Calculated properties

1. O diffusion along the Σ5 (310)[001] symmetric tilt grain boundary in fcc Rh: PBEsol (remark: the same calculation in r2SCAN missed its lab check) O interstitial migration barrier along [001] 0.72 eV, O interstitial migration barrier along [1-30] 0.71 eV
2. O diffusion along the Σ3 (110) twist grain boundary in bcc Mo: PBEsol (remark: the same calculation in r2SCAN missed its lab check) O interstitial migration barrier along [1-12] 0.94 eV, O interstitial migration barrier along [1-1-1] 0.99 eV